DFT results

Compound  Space group  Functional  Remark  Formation enthalpy [eV atom⁻¹]
Hf4RhIn  P4/mmm  vdW-DF3-opt2  -  -0.4
F4 K1 Sc1  P4/mmm  rev-vdW-DF2  -  -3.6
B4 Ba2 Co1 Ir2 Rh1  C222  MACE-MPA-0 (machine-learned potential)  -  -0.4
TiZrTaSe6  P3m1  DFT-r2SCAN  doubtful: it includes the strain energy of another functional's geometry  -1.2
Mg4 O1 Sb2  I4/mmm  DFT-HSE06  -  -1.1
Al1 N6 Sc5  Pmmm  vdW-DF3-opt1  -  -2.1
Cd4 S1 Se2 Te1  Amm2  DFT (LDA)  -  -0.5
Ca1 O1 S1 Zn1  P6_3mc  PBEsol+D3  -  -2.0
Pb2HgSSe2  Imm2  DFT-r2SCAN  -  -0.5
Au2 Mo1  C2/c  r2SCAN+rVV10  -  0.3
Ca2 Mg1 Se3  Immm  DFT (LDA)  doubtful: it includes the strain energy of another functional's geometry  -1.8
Cu2 La1 Sc1  P4/mmm  DFT-r2SCAN  -  -0.2
Ga5 N3 P2  R3m  AM05  doubtful: it includes the strain energy of another functional's geometry  -0.3
B4 Sc1 Y1  Immm  MS2  doubtful: it includes the strain energy of another functional's geometry  -0.7
TiRh2Ni  P4/mmm  GAM  -  -0.5
Cu1 P1 S4  P-1  DFT (LDA)  doubtful: it includes the strain energy of another functional's geometry  -0.2
VSb4  C2/c  DFT-PBEsol  -  0.1
ScZrP2  R-3m  RPA@r2SCAN  -  -1.6
LaSc2InN4  I4/mmm  vdW-DF  doubtful: it includes the strain energy of another functional's geometry  -1.2
Au1 Ni5 Sn2  I4/mmm  LAK  -  0.1
Ga1 N3 Sc2  P2/m  DFT (LDA)  -  -1.6
InGaAl4N2As4  Cm  r2SCAN+SOC  doubtful: it includes the strain energy of another functional's geometry  -0.4
Sc2HfAlC  P4/mmm  DFT-r2SCAN  -  -0.7
Ba1 Rh2 Sb2  I4/mmm  DFT (LDA)  doubtful: it includes the strain energy of another functional's geometry  -0.7